Calculated properties

Calculations on a (010)-oriented surface of ordered Mg0.5Cd0.5Te (No. 12) (4.2 Å film) with r2SCAN+D4+SOC yield an E_vac − E_VBM of 5.14 eV.
Calculations on the (110) surface of Ba2HoNbO6 (Fm-3m) (5.9 Å film) with HSE06 yield an E_vac − E_VBM of 5.96 eV.
Calculations on a (110)-oriented surface of Zn2OS (No. 122) (7.0 Å film) with HSE12 yield an E_vac − E_VBM of 6.94 eV.
With HSE06, we obtain for a (100)-oriented surface of NaBGeO4 (No. 82) (9.6 Å film) an E_vac − E_VBM of 7.43 eV.
With TASK, we obtain for a (010)-oriented surface of Ca2MgSbBi (No. 36) (8.7 Å film) an E_vac − E_VBM of 3.09 eV.
Calculations on a (010)-oriented surface of lithium monophosphide (LiP) (No. 14) (4.9 Å film) with r2SCAN+rVV10 yield an E_vac − E_VBM of 4.26 eV.
Calculations on a (010)-oriented surface of ordered Hg0.2Zn0.8Se0.2Te0.8 (No. 8) (4.3 Å film) with PBEsol yield an E_vac − E_VBM of 5.40 eV.
With r2SCAN-L, we obtain for the (100) surface of In2GaAl2As5 (C2) (9.2 Å film) an E_vac − E_VBM of 4.62 eV.
With HISS, we obtain for the (010) surface of InBiS2 (C2/m) (7.4 Å film) (remark: doubtful: this k-mesh is coarse for a metal) an E_vac − E_VBM of 4.93 eV.
With r2SCAN, we obtain for a (100)-oriented surface of BaMgO2 (No. 129) (5.9 Å film) an E_vac − E_VBM of 4.08 eV.
With GAM, we obtain for a (100)-oriented surface of ordered PbS0.6Se0.2Te0.2 (No. 44) (8.5 Å film) an E_vac − E_VBM of 4.09 eV.
Calculations on a sheet of Sc2Se3 (R-3m) (2 layers) with r2SCAN+rVV10 yield an E_vac − E_VBM of 6.67 eV.
With r2SCAN+D3(BJ)-ATM, we obtain for a (110)-oriented surface of ordered Sr0.5Ca0.5O (No. 123) (12.4 Å film) an E_vac − E_VBM of 3.77 eV.
With LDA, we obtain for a (010)-oriented surface of TiGa2F8 (No. 12) (6.9 Å film) an E_vac − E_VBM of 7.84 eV.
With r2SCAN+D3(BJ)-ATM, we obtain for a free-standing 2D crystal of HfSn2S3Se3 (No. 146) (1 layer) (remark: doubtful) an E_vac − E_VBM of 6.37 eV.
Calculations on a (11-20)-oriented surface of RbAlSbH (No. 160) (8.7 Å film) with sX-LDA yield an E_vac − E_VBM of 3.99 eV.
Calculations on a sheet of BiSb3Te6 (Pm) (2 layers) with r2SCAN+D3(BJ) yield an E_vac − E_VBM of 4.94 eV.
Calculations on a sheet of In4Se3S (Pm) (2 layers) with r2SCAN+D3(BJ) (remark: doubtful) yield an E_vac − E_VBM of 6.06 eV.
With PBEsol, we obtain for a (11-20)-oriented surface of RbLiRuF6 (No. 149) (7.9 Å film) an E_vac − E_VBM of 6.03 eV.
Calculations on a sheet of SnPt2O6 with PBEsol yield an E_vac − E_VBM of 6.93 eV.
Calculations on a sheet of AuPS2 (Pm) (3 layers) with MS-PBEl (remark: doubtful) yield an E_vac − E_VBM of 4.42 eV.
Calculations on a free-standing 2D crystal of HgGaTeI with r2SCAN (remark: doubtful) yield an E_vac − E_VBM of 5.72 eV.
With HSE06, we obtain for a (11-20)-oriented surface of ordered In0.5Ga0.5As0.25Sb0.75 (No. 156) (11.0 Å film) an E_vac − E_VBM of 4.99 eV.
Calculations on a (11-20)-oriented surface of Cs5CuSb2 (No. 166) (12.7 Å film) with HSE03 yield an E_vac − E_VBM of 2.08 eV.